Within HSE06, GaInZr2 in P4/mmm is found to have a volume of 20.2 Å³/atom.
Within r2SCAN+SOC, AgZr4 in I4/mmm is found to have a density of states within about 0.2 eV of the Fermi level of 0.888 states/eV per atom.
BiGe2P3Zn2 in C2 was studied in PET-OMAD-S (machine-learned potential), where its lowest optical phonon at the zone centre (negative if imaginary) equals 60.69 cm⁻¹.
Cd4SeTe3 in P3m1 was studied in PBEsol+SOC, where its calculated band gap equals 0.00 eV.
Al4Co6NbTa in I4/mmm was studied in optB88-vdW, where its formation energy equals -0.49 eV/atom.
RbLi2ScAs2 in P-3m1 was studied in PBEsol, where its calculated smallest direct gap equals 0.923 eV.
Ru2ZnZr in P4/mmm was studied in BLYP, where its density of states within about 0.2 eV of the Fermi level equals 1.190 states/eV per atom and its mean Fermi velocity equals 2.895 10⁵ m/s.
Within r2SCAN0, Ga2MgN4Si in I-42m (+3% biaxial strain in (001), no Poisson relaxation) is found to have a calculated band gap of 4.65 eV.
Within HSE06, BiO3Sc in Cc is found to have a calculated smallest direct gap of 4.171 eV.
Al4GaInN6 in Cm was studied in r²SCAN, where its hole mass (harmonic mean over directions) equals 0.686 m_e, its highest zone-centre vibration of the computed cell equals 767.1 cm⁻¹ and its energy of mixing from InGa5N6 and InAl5N6 in the P31m structure equals -4.711 meV/atom.
Al3Ga2PAs4 in Imm2 was studied in r²SCAN (remark: without LO-TO splitting), where its highest zone-center phonon equals 426 cm-1.
CNb2Sb in R-3m was studied in PBEsol, where its bulk modulus equals 179 GPa.